Calculated properties

## vacuum-separated HfO2 (111) slab containing 5 cation planes and constructed from the non-centrosymmetric orthorhombic structure (space group Pca2_1), polar axis c, at -3% biaxial strain, bare, faces named by its polarization as cut
one-shot HSE06 on r2SCAN+rVV10 orbitals and geometries results
remark: not checked against measurements; the film left that phase as it relaxed, and what it became depends on the search
excess energy per surface area (mean of both faces, relative to the equally strained crystal): 1.094 J/m²
energy relative to the bulk monoclinic (P21/c) phase without strain: 452.7 meV per cation

## a free-standing (011) film of 4 cation layers cut from polar orthorhombic (Pca21) Hf0.5Zr0.5O2, polar axis c, Hf and Zr in alternate planes, 1×2 cell, with 1 × (O²⁻ added on the positive face and O²⁻ taken off on the negative face) per 75 Å² cell, faces named by its polarization as cut
PBEsol on r2SCAN+rVV10 geometries results
remark: not checked against measurements; the film left that phase as it relaxed, and what it became depends on the search
excess energy per surface area (mean of both faces, relative to the crystal): 1.370 J/m²
energy relative to the bulk monoclinic (P21/c) phase: 856.3 meV per cation
energy change from the bare film (per pair of charges put on the faces, negative if favorable): -2.807 eV
vacuum level at the polarization's positive face minus that at its negative face: 0.68 eV

## vacuum-separated ZrO2 (001) slab containing 6 cation planes and constructed from the non-centrosymmetric orthorhombic structure (space group Pca2_1), polar axis c, with 2 × (O replaced by 2 F) on each face per 27 Å² cell, faces named by its polarization as cut
one-shot HSE06 on r2SCAN+rVV10 orbitals and geometries results
remark: not checked against measurements; the film left that phase as it relaxed, and what it became depends on the search
excess energy per surface area (mean of both faces, relative to the crystal and free HF and H2O at 0 K): -1.541 J/m²
energy relative to the bulk monoclinic (P21/c) phase and free HF and H2O at 0 K: -365.5 meV per cation